With PBEsol+D3(BJ), we obtain for lead substituting for indium in InAsO$_4$ (Cmcm) (sublattice concentration 1/8) a total spin magnetic moment of the cell of 0.914 μB and a maximum local spin moment of 0.232 μB.
With LDA+U, we obtain for rubidium substituting for strontium in SrCu$_2$O$_2$ (I4$_1$/amd) (sublattice concentration 1/6) a total spin magnetic moment of the cell of 1 μB and a maximum local spin moment of 0.136 μB.
With HISS, we obtain for neutral antisite arsenic on the aluminum sublattice (site 2 of 2) in InAl$_2$BAs$_4$ (R3m) (32-atom supercell) (remark: doubtful) a total spin magnetic moment of the cell of 0.500 μB and a maximum local spin moment of 0.041 μB.
Calculations on a neutral Cd-on-Ga antisite in CdGa2SiO6 (P-3m1) (40-atom cell) with WC (remark: doubtful) yield a total spin magnetic moment of the cell of 0.376 μB and a maximum local spin moment of 0.126 μB.